DFT results

Calculations on Ga(NMe2)3 adsorbed on amorphous InGaZnO4 with 6.9 OH per nm² (undissociated, 0.86 molecules/nm²) with HSE06-D3//r2SCAN+rVV10 (remark: not checked against measurements; one small patch, and a learned potential made the glass; counts from the monomer, though the vapour can be largely dimers; the surface is metastable, as it has a lower form; a bond of the surface opens) yield an adsorption energy (negative if bound) of -2.78 eV.
Calculations on the reaction Ti(NH)Br3* → Ti(HBr)NBr2* on N/Ti-terminated TiN(100) with rev-vdW-DF2 yield a N-H bond length in the transition state (breaking bond) of 3.08 Å, a transition-state Br–H distance for the bond being formed of 1.44 Å, a magnitude of the TS imaginary frequency with the slab atoms held fixed of 127 cm^-1, a q_Bader(ads) at the TS of -0.74 e and a zero-point energy contribution to the forward activation barrier of -0.10 eV.
Calculations on an O atom (in C5H2F6O2; bonded to C, and to Si of the surface; accepting an H bond from O) of reacted hexafluoroacetylacetone (enol) (turned into C6H5F6O2 (with CH3 from the slab, on Si)) on CH3-terminated amorphous SiO2 (4.1 Si-CH3 nm⁻²) (coverage 0.69 × 10¹⁴ cm⁻²) with HSE06 ΔSCF on r2SCAN+rVV10 geometries (remark: its lab check passed, but had no case like this; one small patch, and a learned potential made the glass; other products may be lower) yield an O 1s core-electron binding energy (CEBE) from the adsorbate-free substrate's vacuum level on a scale anchored to one measured line of 537.76 eV and an O 1s CLS relative to the substrate component of 0.48 eV.
Calculations on an O atom (bonded to 3 In and 1 Ga; 3.50 Å from the defect) at an O vacancy (charge 0; the missing O was bonded to 2 In and 1 Ga; nearest metals In at 1.6 Å, In at 1.8 Å, Ga at 2.2 Å, Ga at 3.6 Å and Ga at 3.7 Å) in non-crystalline In-Ga oxide of metal composition In:Ga = 1:1 with r²SCAN (remark: such values missed their lab check; a learned potential made the glass) yield a ¹⁷O quadrupolar coupling constant C_Q of -2.29 MHz and an electric field gradient asymmetry parameter of 0.22.
Calculations on gaseous Sb(iBu)Cl2 with PBE0-D3(BJ) yield a Sb-L bond length (L bound through C) of 2.152 Å, a Sb-L bond length (L bound through Cl) of 2.353 Å, an IAO net atomic charge on the central antimony atom of 0.96 e and a q_Bader(Sb), central atom of 1.40 e.
With r2SCAN ΔSCF on r2SCAN+rVV10 geometries, we obtain for an Al atom (in C4H10AlO; bonded to O and C, and to 2 N of the surface) of the adsorbed product of the step N-H* + AlMe2(OiPr) → N-AlMe(OiPr)* + CH4 on NH2/H-terminated AlN(10-10) (one NH2 on each top-layer Al, one H on each top-layer N) (coverage 1.08 × 10¹⁴ cm⁻²) (remark: its lab check passed, but had no case like this; its calibration, in a metal, may not carry over; the product may have lower forms) an Al 2p3/2 core-electron binding energy (CEBE) from the adsorbate-free substrate's vacuum level on a scale anchored to one measured line of 77.58 eV.
With harmonic transition-state theory on rev-vdW-DF2, we obtain for the elementary step SiH3SiH2* → SiH3* + SiH2* on NiSi(111) with mixed Ni/Si termination (remark: this method missed its lab check on barriers; the saddle has no imaginary mode on a rigid slab; an earlier saddle may be higher) a log10 of the forward rate constant in s⁻¹ at 200 °C of 10.5, a log10 of the forward rate constant in s⁻¹ at 300 °C of 10.7, a log10 of the forward rate constant in s⁻¹ at 400 °C of 10.8 and a lg(k_rev/s⁻¹) at 300 °C, site-normalised, unit coverages of 6.0.
With r²SCAN, we obtain for O-site N in amorphous In-Ga mixed oxide ([In]:[Ga] = 3:1) (charge state 0, bonded neighbors of N: Ga (1.86 Å), Ga (2.00 Å), In (2.14 Å)) (remark: a learned potential made the glass) a net atomic charge of that N from Bader analysis of -1.13 e.
Calculations on the gas-phase ion-pair formation e⁻ + GaMeCl → GaCl⁻ + CH3⁺ + e⁻ with CCSD(T)//ωB97X-D3(BJ) (remark: not checked against measurements) yield a thermochemical threshold Eth(0 K) of 10.43 eV.
With r²SCAN, we obtain for C on O's site in monoclinic HfO2 [P21/c] (charge +3, at a 3-fold site of O, C1 symmetry, atom: the defect's C, with 2 O and 3 Hf as neighbours) a single-atom spring constant k_max along the stiffest direction with all other atoms clamped of 31.4 eV/Å², a middle eigenvalue of the on-site force-constant matrix with all other atoms held fixed of 26.6 eV/Å² and a self-force constant along the softest principal axis with the rest of the lattice frozen of 10.4 eV/Å².
With binary-encounter-Bethe (BEB) theory on Hartree-Fock orbitals with an ωB97M-V threshold, we obtain for gaseous TiCl2(NEtMe) (name: dichloro(ethylmethylamido)titanium) (remark: not checked against measurements; Hartree-Fock's electronic state may differ from DFT's) an electron-impact TICS at 8 eV of 0.00939 Å², an electron-impact TICS at 10 eV of 0.206 Å², an electron-impact TICS at 12 eV of 0.480 Å², an electron-impact TICS at 15 eV of 2.22 Å², an electron-impact TICS at 20 eV of 6.53 Å² and an electron-impact TICS at 30 eV of 12.7 Å².
Calculations on the reaction Hf(OtBu)4 → C16H35HfO4* + H* (by C-H scission; Hf(OtBu)4 = tetrakis(tert-butoxo)hafnium) at a full inhibitor layer of butanal (bound by butanal → C4H7O* + ½ H2; 3.8 per nm²), less one molecule per cell, on bare Ru(0001) (1.57 nm² cell, gas at 10 Pa) with transition-state theory on rev-vdW-DF2//r2SCAN+rVV10 (remark: not checked against measurements; assumes that the H is carried off; with estimated vibrations) yield a lg(r_net / s⁻¹) per site, competing pathways excluded, T = 150 °C of -4.4, a lg(r_net / s⁻¹) per site, competing pathways excluded, T = 250 °C of -4.7 and a lg(r_net / s⁻¹) per site, competing pathways excluded, T = 350 °C of -4.8.